Computed values

With r2SCAN meta-GGA, we obtain for a ScB3O6(010) slab [Ibam] a surface energy of 0.54 J/m².